| formula | space group | theory | result | expt. |
|---|---|---|---|---|
| magnesium tungsten oxide (MgWO4) | C2 | DFT (r2SCAN) | density 5.92 g/cm³; energy above competing phases 36 meV/atom; cohesive energy 6.13 eV/atom | MgWO4 (monoclinic, P2/c): density 6.8 g/cm³ |
| TlIrCl6 | R-3 | rev-vdW-DF2 | density 5.36 g/cm³; states at Fermi level 0.179 per eV per atom | - |
| Al16 Co7 Li6 | Fm-3m | DFT (r2SCAN) | density 3.65 g/cm³; energy above competing phases 25 meV/atom; cohesive energy 3.79 eV/atom; states at Fermi level 0.40 per eV per atom | - |
| titanite-type CaGe2O5 | C2/c | DFT (r2SCAN) | density 4.83 g/cm³; energy above competing phases -10 meV/atom; cohesive energy 5.29 eV/atom | CaGe2O5 (phase not stated): density 4.86 g/cm³ |